First-principles data

When the (110) surface of rock-salt CsCl (slab thickness = 4.9 Å) is calculated with DFT (PBEsol), the calculated minimum vertical band gap is 4.539 eV. Experimentally, bulk CsCl (CsCl type, Pm-3m) has a band gap of 8.3 eV (mostly low-temperature values).